Crystal; Symmetry; Method; Magnetization M [μB/atom]
Ga2 Mg1 Se4; R-3m; HSE06+D3; 0.0